[r2SCAN+rVV10] hydroxylated wurtzite ZnO(0001) with a bridging OH density of 5.6 × 10¹⁴ cm⁻², C atom (in C2H7OSn; bonded to 3 H and Sn; one of 2 alike) of the adsorbed product of the step O-SnMe3* + H2O → O-SnMe2(OH)* + CH4 (earlier: SnMe4 binds at O-H and loses Me as CH4), coverage = 0.92/nm2 (remark: the slab has an unscreened polarization field; the product may have lower forms): bond length C-H = 1.09 Å, bond length C-Sn = 2.14 Å, height above the adsorbate-free surface's top heavy atom = 2.8 Å
[RPBE on r2SCAN geometries] cobalt disilicide (space group #225), Os substituting for Si, chemical-potential range limited by precipitation of the pure elements or by vacancies forming spontaneously, without other compounds as competing phases (remark: not checked against measurements): solution energy (Co-rich, Os from bulk Os) = 0.31 eV, solution energy (Si-rich, Os from bulk Os) = 0.93 eV
[HSE06 on r2SCAN geometries] indium phosphide (space group #216), In-site Mg in the core of the 90° In-core Shockley partial, Burgers vector 1/6⟨112⟩, line along ⟨110⟩, glide plane (111), core structure: glide set, with the double-period reconstruction, one defect per 16.7 Å of line (remark: the same calculation in r2SCAN missed its lab check in Si; includes the potential of a charged line, which depends on the cell): binding energy to the dislocation (positive if they attract, Fermi level 64% of the way up the gap, charge +1 at the core and -1 in the bulk) = 0.50 eV, binding energy to the dislocation (positive if they attract, charge -1) = 0.00 eV
[r²SCAN] amorphous InZnO_x (In/Zn = 1/2), Zn atom (bonded to 4 O; 3.61 Å from the defect) at interstitial H (charge -1; as H on metal; nearest metals Zn at 1.7 Å, Zn at 1.8 Å, In at 2.9 Å, Zn at 3.0 Å and Zn at 3.2 Å) (remark: such values missed their lab check; a learned potential made the glass; usually not the lowest form at this charge): quadrupole coupling C_Q of ⁶⁷Zn = -15.0 MHz, field-gradient asymmetry η = 0.73
[LAK on r2SCAN geometries] Si3Ge (P-4m2) with In on 3.12% of the Ge sites (3.8×10²⁰ cm⁻³), ordered alloy, periodic array of neutral dopants, at the undoped r2SCAN lattice, no spin-orbit coupling (remark: not checked against measurements): calculated band gap of the undoped host = 0.928 eV
[HSE06] diamond (carbon), Co on a lattice site, charge 0, spin 1/2, about C2v symmetry, nucleus: Co with 4 C at 1.73 to 1.75 Å, part of the defect and with the most spin (remark: transition-metal guests' couplings missed their lab check; the orbital term is left out, and may be large): principal ⁵⁹Co hyperfine value (smallest in size) = -20.0 MHz, principal ⁵⁹Co hyperfine value (middle in size) = 230 MHz, principal ⁵⁹Co hyperfine value (largest in size) = -303 MHz, core-polarization part of the isotropic ⁵⁹Co hyperfine coupling = -101 MHz
[HSE06] α-quartz SiO2 (space group P3221), Mg on Si's site next to interstitial Li, charge 0, spin 1/2, about C1 symmetry, nucleus: Mg with 4 O at 1.83 to 1.99 Å and 1 Li at 2.60 Å, part of the defect, 1.99 Å from the atom with the most spin: quadrupole coupling eQVzz/h of ²⁵Mg = -16.3 MHz, field-gradient asymmetry η = 0.40, net spin on the atom (in its Voronoi cell) = -0.002 electrons, net s spin on the atom (in its PAW sphere) = -0.001 electrons, net p spin on the atom (in its PAW sphere) = -0.002 electrons
[r²SCAN] TaOClBr monolayer adopting the NbOI₂ structure, bridging Cl and Br alternating, metals dimerized across Cl, with no polar displacement, on its own relaxed lattice (remark: not checked against measurements; it has no polar well): energy relative to the polar form = 0.0 meV per 8-atom cell
[DD-PBE0 on HSE06 geometries] beta-gallium oxide (space group #12), Zn substituting for Ga next to Al substituting for Ga, charge +1, spin 1, on the Ga site with 4 O at a mean 1.84 Å and the Ga site with 6 O at a mean 2.00 Å, about C1 symmetry, nucleus: Ga with 4 O at 1.82 to 1.92 Å, 1.92 Å from the atom with the most spin: quadrupole coupling eQVzz/h of ⁶⁹Ga = 31.6 MHz, net spin on the atom (in its Voronoi cell) = -0.006 electrons
[TASK on r2SCAN+rVV10 geometries] short-circuited Pt(001)/PbTiO₃(001)/Pt(001) capacitor with a tetragonal P4mm film, 17 cation planes thick, ending in TiO2, fcc Pt strained to fit the film, abrupt single-domain model, with Al in place of all the outermost cations at its top interface, polarized toward the top interface, reached by spontaneous reversal from the opposite polarity (remark: not checked against measurements; carriers spilled into the film in r2SCAN+rVV10, so barriers and fields reflect a pinned band edge, not the interface): out-of-plane electric field in the film (negative if it opposes the polarization) = -2.9 MV/cm
[rev-vdW-DF2] AlH(CH₃)₂* → AlH(CH₃)* + CH₃* on Al/Sc-terminated Al₃Sc(111) with 10.3 Sc/nm² preadsorbed, lateral cell area: 1.16 nm² (remark: this method missed its lab check on clean surfaces' barriers; the program warned about an electronic state; further bonds break past the saddle): energy of the transition state relative to the gas-phase reactant = -2.49 eV
[PBEsol on HSE06 geometries] m-zirconia, vanadium substituting for Zr, charge +2, spin 1/2, about C1 symmetry, nucleus: V with 6 O at 1.71 to 2.35 Å, part of the defect, 2.86 Å from the atom with the most spin (remark: not checked against measurements; a lower, rearranged state exists): quadrupole coupling eQVzz/h of ⁵¹V = -4.04 MHz